First-principles data

Ag2 Ba1 Se3 Si1 Te1 (#1) was studied in r2SCAN+rVV10, where its elastic stiffness C45 equals 1.8 GPa, its elastic stiffness C46 equals 1.1 GPa and its elastic stiffness C56 equals -4.7 GPa.
As1 Cu1 O4 (#12) was studied in r2SCAN+rVV10, where its elastic stiffness C46 equals -1.6 GPa.
Within r2SCAN, C6 Mo1 Ti5 (#12) is found to have an elastic stiffness C11 of 552 GPa, an elastic stiffness C12 of 141 GPa, an elastic stiffness C13 of 150 GPa, an elastic stiffness C22 of 554 GPa, an elastic stiffness C23 of 150 GPa and an elastic stiffness C33 of 542 GPa.
La2NiN3 (Immm) was studied in r2SCAN, where its elastic stiffness C44 equals 76.1 GPa, its elastic stiffness C55 equals 78.9 GPa and its elastic stiffness C66 equals 80.7 GPa.
Mn2 N1 Ni1 (#194) was studied in r2SCAN, where its elastic stiffness C11 equals 250 GPa, its elastic stiffness C12 equals 84.7 GPa, its elastic stiffness C13 equals 104 GPa, its elastic stiffness C33 equals 303 GPa and its elastic stiffness C44 equals 94.0 GPa.
Within r2SCAN+U, B1 Cr1 O4 Pb1 (#62) is found to have an elastic stiffness C44 of 91.5 GPa, an elastic stiffness C55 of 82.0 GPa and an elastic stiffness C66 of 64.4 GPa.
Ca(HSeO4)2·H2O (P21/c) was studied in r2SCAN+rVV10, where its elastic stiffness C11 equals 77.1 GPa, its elastic stiffness C12 equals 14.9 GPa, its elastic stiffness C13 equals 30.5 GPa, its elastic stiffness C22 equals 60.0 GPa, its elastic stiffness C23 equals 17.9 GPa and its elastic stiffness C33 equals 93.0 GPa.
As1 Sc2 Y1 (#63) was studied in r2SCAN, where its elastic stiffness C11 equals 128 GPa, its elastic stiffness C12 equals 44.0 GPa, its elastic stiffness C13 equals 51.1 GPa, its elastic stiffness C22 equals 120 GPa, its elastic stiffness C23 equals 42.7 GPa and its elastic stiffness C33 equals 127 GPa.
LaRuAl4Ge2 (P4/mmm) was studied in r2SCAN, where its elastic stiffness C11 equals 178 GPa, its elastic stiffness C12 equals 65.8 GPa, its elastic stiffness C13 equals 61.2 GPa, its elastic stiffness C33 equals 154 GPa, its elastic stiffness C44 equals 56.0 GPa and its elastic stiffness C66 equals 55.1 GPa.
As1 Co1 S1 (#31) was studied in r2SCAN, where its elastic stiffness C44 equals 132 GPa, its elastic stiffness C55 equals 83.9 GPa and its elastic stiffness C66 equals 126 GPa.
Within r2SCAN, Cs2LiPO4 (Cmc21) is found to have an elastic stiffness C44 of 5.5 GPa, an elastic stiffness C55 of 16.7 GPa and an elastic stiffness C66 of 14.8 GPa.
Rh1 S8 Sb3 (#166) was studied in r2SCAN+rVV10, where its elastic stiffness C11 equals 119 GPa, its elastic stiffness C12 equals 43.3 GPa, its elastic stiffness C13 equals 14.7 GPa, its elastic stiffness C33 equals 37.2 GPa, its elastic stiffness C44 equals 13.6 GPa and its elastic stiffness C14 equals 3.9 GPa.